Calculated properties

Within rev-vdW-DF2//r2SCAN+rVV10, the reaction Ge-O-H* + SiCl4 → Ge-O-SiCl3* + HCl (next cycle's ligand exchange; following O-H* + GeCl4 → O-GeCl3* + HCl and then O-GeCl3* + H2O → O-GeCl2(OH)* + HCl and then O-GeCl2(OH)* + H2O → O-GeCl(OH)2* + HCl and then O-GeCl(OH)2* + H2O → O-Ge(OH)3* + HCl; the grafted Ge is bonded to one O of the surface) on SiO₂(101) (α-cristobalite, 4.9 single silanols/nm²) (1.63 nm² cell) (remark: r2SCAN+rVV10 missed its lab check on barriers; a lower path may exist) is found to have an activation energy E_a measured from the adsorbed state of 0.80 eV, a barrier height measured from the separated reactants of 0.38 eV, a back-reaction barrier from the surface-bound products of 1.02 eV and an overall activation energy (maximum energy increase from any state to any later state, including desorption) of 0.80 eV.